Calculated properties

Task: estimate the r2SCAN+rVV10 result for the reaction O-H* + SiH3(NsBu2) → O-SiH2(NsBu2)* + H2 (first ligand exchange; NsBu2 = di-sec-butylamido) on α-cristobalite SiO2(101) with 4.9 single silanols per nm² (1.63 nm² cell).
Answer: H–H separation in the transition state (bond formed in the reaction) 1.02 Å, saddle-point distance R(Si···O) of the bond formed in the reaction 1.94 Å, saddle-point distance R(O···H) of the bond broken in the reaction 1.21 Å, saddle-point distance R(Si···H) of the bond broken in the reaction 1.66 Å and lower bound on the imaginary frequency of the transition state 1141 cm^-1